[r2SCAN molecular dynamics] initially bare Mo(110), then modified (added F: 4.8 per nm²), recoil ejection of Mo from the surface, kick along the outward normal to the Mo atom, which has 10 Mo-Mo and 2 Mo-F bonds to the surface and lies 1.37 Å below the highest atom, 0.84 nm² cell at 0 K (remark: not checked against measurements): estimated outward kinetic energy E_k retained by the molybdenum atom after ejection by a recoil of 8.996 eV = 0.11 eV, estimated outward kinetic energy E_k retained by the molybdenum atom after ejection by a recoil of 9.491 eV = 0.58 eV, estimated outward kinetic energy E_k retained by the molybdenum atom after ejection by a recoil of 10.17 eV = 1.23 eV